DFT results

- ZrInCuS3 (P21/m): r²SCAN field gradient Vzz (Cu) 1.76 ×10²¹ V/m², field gradient's asymmetry (Cu) 0.11, quadrupole coupling size (Cu) 9.37 MHz, highest NQR line (Cu) 4.70 MHz, field gradient Vzz (In) 2.38 ×10²¹ V/m², field gradient's asymmetry (In) 0.63
- In3Ag2RuMg3 (P-62m): r²SCAN unscreened plasma energy of free electrons 4.40 eV, least unscreened plasma energy over polarisations 3.65 eV, lowest plasmon 11.33 eV, plasmonic quality −ε1/ε2 at 633 nm 0.12, sunlight absorbed by an opaque piece 35 %, daylight through a 10 nm film 20 %
- Co4TaMg (F-43m): r²SCAN electrons per atom (filled shells, Ta 5d) 4.3, band centre from the Fermi level (filled shells, Ta 5d) -2.88 eV, electrons per atom (filled shells, Co 3d) 7.8, band centre from the Fermi level (filled shells, Co 3d) -2.69 eV
- InCa2Si (P21/m): r²SCAN plasma frequency 2.45 eV, rms Fermi velocity 4.09 ×10⁵ m/s, resistivity times mean free path 36.0 ×10⁻¹⁶ Ω m², lowest plasma frequency 1.45 eV, highest plasma frequency 3.21 eV, resistivity times mean free path along best axis 23.3 ×10⁻¹⁶ Ω m²
- ordered Mg7Ga0.5Al0.5 (Amm2): r²SCAN quadrupole coupling size (Al) 4.14 MHz, highest NQR line (Al) 1.23 MHz
- Ta2SrS6 (C2/m): r2SCAN+rVV10 elastic constant (C44) 12.0 GPa, elastic constant (C55) 25.7 GPa, elastic constant (C66) 22.3 GPa, elastic constant (C15) 14.0 GPa, elastic constant (C25) 5.1 GPa, elastic constant (C35) -9.4 GPa
- ordered Ba3As0.5P1.5 (R3): r2SCAN+rVV10 energy of formation -1.21 eV/atom
- CrTe2 (P63/mmc): r2SCAN+rVV10 energy of formation -0.21 eV/atom